Computed values

Task: estimate the r2SCAN+rVV10//rev-vdW-DF2 result for the dissociation of adsorbed O2 into 2 O adatoms on Rh(111) at an acetylacetonate coverage of 1.9 nm⁻² (1.57 nm² cell, acac: acetylacetonate) (remark: not checked against measurements; the slab's lower magnetic state isn't used).
Answer: ΔE of reaction with adsorbates at infinite separation -2.71 eV

Q: What does rev-vdW-DF2 give for the reaction Ni(CH3C(O)CC(CH3)O)(acac)* → Ni(acac)* + CH3C(O)CC(CH3)O* on Al/Ni-terminated NiAl(110) (acac: acetylacetonate) (remark: this method puts whole depositions too far uphill)?
A: The ΔE of reaction with adsorbates at infinite separation is 0.19 eV.

Q: What does r2SCAN+rVV10//rev-vdW-DF2 give for SiHSiH(ads) → 2 SiH(ads) on Ru(10-11) (remark: not checked against measurements; an adsorbate has partly split)?
A: The ΔE of reaction with adsorbates at infinite separation is -0.04 eV.

Q: What does rev-vdW-DF2 give for SiHI3(ads) → SiHI2(ads) + I(ads) on Si-terminated Mo3Si(110) (remark: not checked against measurements)?
A: The ΔE of reaction with adsorbates at infinite separation is -0.45 eV.

Q: What does optB88-vdW//r2SCAN+rVV10 give for the reaction Mo(CO)6 → Mo(CO)5* + CO on OH-terminated amorphous SiO2 (4.1 OH nm⁻²) (1.45 nm² cell) (remark: not checked against measurements; one patch of a glass that a learned potential made; the slab has a lower form)?
A: The reaction energy from the separated reactants to the adsorbed products is -0.08 eV, the E(separated products) − E(separated reactants) is 0.06 eV and the desorption energy E_des of the gas-phase product is 0.14 eV.

Q: What does rev-vdW-DF2 on r2SCAN+rVV10 geometries give for the reaction Al-O + NH3 → Al-NH2 + H-O of one molecule with one Al-O bond in Al2O3 in non-crystalline form (at one 1.82 Å bond picked as typical, with the attacked Al bonded to 5 O, and the leaving O to 3 Al at angles of 118° and 132° to the bond) (remark: the same calculation in r2SCAN+rVV10 missed its lab check on reaction energies; a learned potential made the glass; other bonds change too; the search is unsure in glasses with a metal; the attacked bond doesn't fully break)?
A: The net reaction energy E_rxn (reference: molecule in vacuum and empty glass matrix, negative values favorable) is 2.12 eV.

Task: estimate the rev-vdW-DF2 on r2SCAN+rVV10 geometries result for the reaction Si-O + HCl → Si-Cl + H-O of one molecule with one Si-O bond in organosilica glass (SiCOH) with equimolar CH3 and Si (model composition Si22C22O33H66) (at one 1.61 Å bond picked as typical, with the attacked Si bonded to 3 O and 1 C, and the leaving O to 2 Si at an angle of 149° to the bond) (remark: the same calculation in r2SCAN+rVV10 missed its lab check on reaction energies; the glass is a bond-switching model).
Answer: net reaction energy E_rxn (reference: molecule in vacuum and empty glass matrix, negative values favorable) 0.43 eV

Q: What does r2SCAN+rVV10 give for the reaction Si-CH3 + H2S → Si-SH + CH4 of one molecule with one Si-CH3 bond in amorphous organosilicate dielectric (SiCOH) averaging 0.67 methyl groups per silicon atom (simulated as Si27C18O45H54) (mean over 3 typical bonds) (remark: this method missed its lab check on reaction energies; the glass is a bond-switching model)?
A: The ΔE_rxn (vs. free molecule + empty glass, by-product removed to the gas phase, negative = favourable) is -0.67 eV.

Q: What does optB88-vdW//rev-vdW-DF2 give for the reaction Mo((CH3)3CN)2Cl2* → Mo(CH3C(CH2)(CH3)N)((CH3)3CN)Cl2* + H* on Mo(110) precovered with 6.8 N per nm² (1.75 nm² cell) (remark: this method puts whole depositions too far uphill; the surface itself rearranges; the layer rearranges into a higher form than its reference, and a lower one may exist; it may split as it lands)?
A: The ΔE of reaction with adsorbates at infinite separation is -0.18 eV.

Q: What does HSE06-D3(BJ)//r2SCAN+rVV10 give for the reaction SiH2(g) → SiH2* (addition to dangling bonds; the Si atom bridges the two sites) at two neighbouring rebonded atoms at a step's foot (bare Si and bare Si) on otherwise hydrogen-covered silicon (001)-(2×1) surface with SB steps in the rebonded configuration (4.73 nm² cell) (remark: not checked against measurements; a structure isn't fully relaxed)?
A: The reaction energy ΔE, separated reactants → product is -4.12 eV.

Q: What does r2SCAN+rVV10//rev-vdW-DF2 give for H transfer from adsorbed cyclo[CCCHCHCHCH] to the Si-terminated tetragonal WSi2(112) surface to form adsorbed cyclo[CCCCHCHCH] (remark: not checked against measurements)?
A: The ΔE of reaction with adsorbates at infinite separation is -0.37 eV.

Q: What does r2SCAN+rVV10 give for the etch step PF3(g) → F (on 1 Zr) + PF2 (on 1 O and 2 Zr) (PF3 breaking its P-F bond) on ZrO2(-111) (monoclinic, clean surface) (1.33 nm² cell) (remark: not checked against measurements)?
A: The ΔE (separated reactants → product) is -1.50 eV.

Q: What does RPBE//rev-vdW-DF2 give for the reaction CHCHCHC* → C2H2* + CHC* on Al/Rh-terminated RhAl(110) (remark: not checked against measurements)?
A: The ΔE of reaction with adsorbates at infinite separation is 0.04 eV.

Q: What does rev-vdW-DF2 give for the reaction Al(N(CH3)2)Cl* → Al(N(CH3)2)* + Cl* on Al-terminated θ-CuAl2(001) (remark: this method puts whole depositions too far uphill)?
A: The ΔE of reaction with adsorbates at infinite separation is 0.51 eV.

Q: What does RPBE//rev-vdW-DF2 give for the reaction Ta(C2H5)Cl4* + H* → TaCl4* + C2H6* on Al-terminated Al3Ta(110) (remark: this method puts whole depositions too far uphill; the program warned about an electronic state)?
A: The ΔE of reaction with adsorbates at infinite separation is -1.67 eV.

Task: estimate the optB88-vdW//rev-vdW-DF2 result for the reaction NO* → N* + O* on Mo/N-terminated β-Mo2N(001) (remark: not checked against measurements).
Answer: ΔE of reaction with adsorbates at infinite separation -1.84 eV

Task: estimate the rev-vdW-DF2//r2SCAN+rVV10 result for the reaction pyrrole → NC4H4* + H* (by N-H scission, opening one of the surface's Si-N bonds) on NH2/NH-terminated amorphous Si3N4 (4.3 NH2/nm², 4.3 NH/nm²) (1.16 nm² cell) (remark: not checked against measurements; its edge-sharing tetrahedra may be unusually reactive; one patch of a glass that a learned potential made; the slab has a lower form).
Answer: reaction energy with the products still adsorbed and the surface annealed, referenced to the separated reactants -0.59 eV

Q: What does r2SCAN+rVV10//rev-vdW-DF2 give for the reaction Al(Me-amd)I* → AlI* + Me-amd* on Al/Sc-terminated Al3Sc(111) (Me-amd: N,N'-dimethylacetamidinate) (remark: this method puts whole depositions too far uphill)?
A: The ΔE of reaction with adsorbates at infinite separation is 0.11 eV.

Task: estimate the PBE0-D3(BJ) on r2SCAN+rVV10 geometries result for the reaction Si-H + NH3 → Si-NH2 + H2 of one molecule with one Si-H bond in hydrogenated amorphous SiC with 42 atomic percent hydrogen (simulated as Si40C44H60) (mean over 3 typical bonds) (remark: the same calculation in r2SCAN+rVV10 missed its lab check on reaction energies; the glass is a bond-switching model).
Answer: ΔE_rxn (vs. free molecule + empty glass, by-product removed to the gas phase, negative = favourable) 0.06 eV

Task: estimate the optB88-vdW//rev-vdW-DF2 result for the decomposition of chemisorbed or physisorbed AlH(CH2CHCH2) to surface-bound Al(CH2CHCH2) and H on Al/Ir-terminated IrAl(110) (remark: this method puts whole depositions too far uphill).
Answer: ΔE of reaction with adsorbates at infinite separation -0.17 eV

Q: What does rev-vdW-DF2 give for CH3CH2CH2C* → CH3CH2CHC* + H* on Ir(211) (remark: not checked against measurements)?
A: The ΔE of reaction with adsorbates at infinite separation is -0.31 eV.

Task: estimate the rev-vdW-DF2 result for scission of OSiO* into SiO* and O* on the (011) face of PtSi terminated by Si (axes b < a < c) (remark: not checked against measurements; the surface itself rearranges).
Answer: ΔE of reaction with adsorbates at infinite separation 1.36 eV

Task: estimate the optB88-vdW//r2SCAN+rVV10 result for the reaction Mo(CO)6 → Mo(CO)5* + CO* at a full inhibitor layer of 1,3-dimethylimidazol-2-ylidene (bound by IMe → C5H7N2* + ½ H2; 3.4 per nm²) on bare (110) face of tungsten (1.48 nm² cell) (remark: not checked against measurements; other bonds change too).
Answer: reaction energy from the separated reactants to the adsorbed products -2.54 eV

Task: estimate the optB88-vdW//r2SCAN+rVV10 result for the reaction [C6H5N]H* + HfCl4 → [C6H5N]HfCl3* + HCl at a full inhibitor layer of aniline (bound by aniline → C6H6N* + H*; 2.7 per nm²) on clean NiSi(010) (Pnma setting, b the shortest axis) (1.13 nm² cell) (remark: not checked against measurements; other bonds change too; the slab has a lower form).
Answer: E(separated products) − E(separated reactants) 0.03 eV

Task: estimate the rev-vdW-DF2 on r2SCAN+rVV10 geometries result for the reaction Si-O + HF → Si-F + H-O of one molecule with one Si-O bond in Al2SiO5 in non-crystalline form (at one 1.64 Å bond picked as typical, with the attacked Si bonded to 4 O, and the leaving O to 1 Si and 1 Al at an angle of 129° to the bond) (remark: the same calculation in r2SCAN+rVV10 missed its lab check on reaction energies; a learned potential made the glass; the search is unsure in glasses with a metal; the molecule splits at another bond first).
Answer: net reaction energy E_rxn (reference: molecule in vacuum and empty glass matrix, negative values favorable) 0.40 eV

Task: estimate the r2SCAN+rVV10 result for the reaction C4H9S* + H2 → BuSH + H* at a full inhibitor layer of butanethiol (bound by BuSH + OH* → C4H9S* + H2O; 5.6 per nm²) on model native oxide of Cu: Cu2O(100), bridging OH coverage 5.6 per nm² (1.43 nm² cell) (remark: this method missed its lab check on layers' densities and losses).
Answer: reaction energy from the separated reactants to the adsorbed products 1.14 eV, E(separated products) − E(separated reactants) 1.47 eV and desorption energy E_des of the gas-phase product 0.32 eV

Q: What does rev-vdW-DF2 give for the reaction Ti(CH3CH(CH3)O)* → Ti* + CH3CH(CH3)O* on Si-terminated C54-TiSi2(111) (remark: this method puts whole depositions too far uphill)?
A: The ΔE of reaction with adsorbates at infinite separation is 0.94 eV.

Q: What does r2SCAN+rVV10 give for the reaction O-H* + O-Zr(NEtMe)3* → (O)2Zr(NEtMe)2* + HNEtMe (later ligand exchange; following O-H* + Zr(NEtMe)4 → O-Zr(NEtMe)3* + HNEtMe; the grafted Zr is bonded to one O and one OH of the surface) on amorphous InGaZnO4 with a surface OH concentration of 6.9 per nm² (1.16 nm² cell) (remark: not checked against measurements; one patch of a glass that a learned potential made)?
A: The reaction energy to the separated products at the best site found is 0.49 eV.

Task: estimate the rev-vdW-DF2 result for the reaction CH3C* → CH3* + C* on Ni-terminated δ-Ni2Si(100) (axes b < a < c) (remark: not checked against measurements).
Answer: ΔE of reaction with adsorbates at infinite separation 0.74 eV

Q: What does HSE06-D3(BJ)//r2SCAN+rVV10 give for the reaction InMe3 → InMe2* + Me* (InMe3 = trimethylindium) on OH-terminated amorphous HfO2 (6.7 OH nm⁻²) (1.19 nm² cell) (remark: not checked against measurements; one patch of a glass that a learned potential made)?
A: The reaction energy from the separated reactants to the adsorbed products is -1.04 eV.

Task: estimate the r2SCAN+rVV10 result for the reaction H* + H* → H2(g) (recombinative desorption) at two bonded surface atoms (Ga-H and N-H) on otherwise clean Al0.25Ga0.75N(10-10) (1.29 nm² cell) (remark: not checked against measurements; one random arrangement of the alloy).
Answer: E_rxn to fully separated products 1.97 eV, reaction energy ΔE before by-product desorption, products adsorbed 1.80 eV and desorption energy E_des (gaseous product) 0.17 eV

Q: What does r2SCAN+rVV10 give for the etch step *ReF5 + *F → ReF6(g) (the Re is an adatom, and takes F from the terrace) on Re(0001) with 3.8×10¹⁴ cm⁻² F adsorbed on the terrace (1.05 nm² cell) (remark: not checked against measurements; the open-shell product is less sure)?
A: The energy of reaction with the products at infinite separation is 3.69 eV.